DFT results

ZrCoNiZn (space group F222, No. 22) by AM05 -> electronic density of states near the Fermi level (within about 0.2 eV) 0.666 states/eV per atom, average electron speed at the Fermi level 3.173 10⁵ m/s
Co₂NiGa₃ (space group P4/mmm, No. 123) by rVV10 (remark: doubtful: it includes the strain energy of another functional's geometry) -> ΔEf -0.23 eV per atom
Cr₃VAl₄ (space group P4/mmm, No. 123) by GGA-PBEsol -> electronic density of states near the Fermi level (within about 0.2 eV) 0.779 states/eV per atom, spin polarisation near the Fermi level -15.14 %, maximum spin magnetic moment on a single atom 2.428 μB
ordered Zn₀.₇₅Hg₀.₂₅S₀.₂₅Se₀.₇₅ (space group Pm, No. 6) by HSE -> ΔEf -0.71 eV per atom
CaCrS₂ (space group P4/nmm, No. 129) by LDA -> computed band gap 0.00 eV
H₄FeO₂Br₂ (space group C2/m, No. 12), udud magnetic order by LDA -> net spin moment 0.00 μB per atom
V₂CoIrSi₂ (space group P4̄m2, No. 115) by r²SCAN (remark: doubtful) -> electron effective mass 0.37 m₀
MgMnRu₂ (space group R3̄m, No. 166), +1.5% equibiaxial strain in (0001) by SevenNet-0 (machine-learned potential) -> volume per atom 14.2 A^3/atom
NbMo₃SSe₇ (space group P3m1, No. 156) by rVV10 -> electronic density of states near the Fermi level (within about 0.4 eV) 0.254 states/eV per atom
MnAs₂O₆ (space group P3̄1m, No. 162), collinear up-up-down state by PBEsol+SOC -> net spin moment 0.19 μB per atom
Pd₆AuCu (space group P4/mmm, No. 123) by GGA-PBEsol -> wavenumber of the lowest-lying optical phonon at the Brillouin zone centre (negative if imaginary) 97.20 cm⁻¹
Zr3Si3N8 (space group R3) by GGA-PBEsol -> computed band gap 2.42 eV
TiPd₂Ag₄ (space group C2/m, No. 12), uniaxial strain ∥ [010]: +1%, transverse dimensions constant by EAM (force field) (remark: doubtful: it relaxed to a cell whose proportions differ from the given one's by over 8%) -> strain energy per atom 0.787 meV atom⁻¹, σ_uniaxial (tensile > 0) 1.498 GPa
carbon dioxide (CO₂) (space group Pa3̄, No. 205), at a pressure of 4 GPa by HSE06+D3 -> electron effective mass 0.74 m₀
Ni₂MnFe (space group P4/mmm, No. 123) by GGA-PBEsol -> net spin moment 1.29 μB per atom
Cs₃Nb₂S₁₁ (space group C2/c, No. 15) by PET-OMAD-S (machine-learned potential) -> B0 10 GPa